Computed values

Q: What does r²SCAN give for rhombohedral La2NiCoO6 [R-3]?
A: The mass per unit volume is 7.19 g cm⁻³, the E_compound − E_competing phases is -5 meV per atom and the atomisation energy per atom is 5.96 eV/atom.

Q: What does HSE06 give for rhombohedral Bi3ScO6 [R-3]?
A: The calculated minimum vertical gap between the valence and conduction bands is 3.62 eV.

Task: estimate the G0W0 from HSE06 result for rhombohedral KGa3Te8Cl12 [R32] (start: HSE06).
Answer: lowest direct HSE06+G0W0 bandgap 3.03 eV and minimum direct gap minus fundamental gap (G0W0 on HSE06) 0.05 eV

Task: estimate the r2SCAN+rVV10 result for triclinic YC3N5 [P1].
Answer: magnetic moment per atom 0.00 Bohr magnetons per atom

Q: What does r²SCAN give for the (1-10) surface of Cs12P4O3Se5S8 [P1]?
A: The surface energy is 0.20 J/m².

Q: What does r2SCAN+rVV10 give for tetragonal HfZrSnO6 [P4_2nm]?
A: The magnetic moment per atom is 0.00 Bohr magnetons per atom.

Task: estimate the diffusion Monte Carlo on cohesion (with LDA's fixed nodes, against r2SCAN) result for rhombohedral Cs4(CN)Br3 [R3m].
Answer: DMC correction to the cohesive energy 0.08 eV/atom

Task: estimate the r2SCAN+rVV10 result for orthorhombic NbSe [Pnma].
Answer: E_form -0.83 eV/atom

Q: What does PBEsol+DMFT at 600 K, paramagnetic give for MnSi2B2O8 [P-1]?
A: The max. local √⟨m_z²⟩ (DMFT) is 4.89 μB, the largest screened local moment along one axis from paramagnetic DMFT is 4.88 μB and the paramagnetic DFT+DMFT gap is 6.0 eV.

Task: estimate the r²SCAN result for monoclinic Pa2Sn4O9 [C2/m].
Answer: calculated band gap 1.17 eV

Task: estimate the r²SCAN result for rhombohedral HgZnO2 [R-3m].
Answer: magnetic moment per atom 0.00 Bohr magnetons per atom

Task: estimate the r2SCAN+U result for tetragonal CrTi2O6 [P-42_1m].
Answer: shear modulus of elasticity 112 GPa and Young's modulus 290 GPa